First-principles data

Task: estimate the SCAN+rVV10 result for HfZrZn<sub>2</sub> in P4/mmm, no. 123.
Answer: average volume per atom 17.6 Å^3/atom

Task: estimate the r2SCAN+SOC result for In<sub>2</sub>Al<sub>2</sub>N<sub>3</sub>As in Pm, no. 6 (-1% biaxial strain in the (001) plane).
Answer: average volume per atom 15.1 Å^3/atom

Task: estimate the rVV10 result for PtSeSO<sub>8</sub> in Cm, no. 8 (+1.6% biaxial strain in the (010) plane).
Answer: average volume per atom 14.0 Å^3/atom

Q: What does DFT (r2SCAN) give for Be2CdZnSe4 in P3m1?
A: The average volume per atom is 21.3 Å^3/atom.

Task: estimate the DFT-PBEsol result for NiAlGe in F-43m, no. 216 (+1.6% uniaxial strain along [110]).
Answer: average volume per atom 14.6 Å^3/atom

Q: What does PET-MAD-S 1.6 (machine-learned potential) give for Sc2TaRu3Si3 in Amm2?
A: The average volume per atom is 15.1 Å^3/atom.

Task: estimate the DFT-PBEsol result for PbGe2Si2 in Imm2.
Answer: average volume per atom 24.6 Å^3/atom

Q: What does DFT (r2SCAN) give for CuInGe in F-43m, no. 216?
A: The average volume per atom is 19.9 Å^3/atom.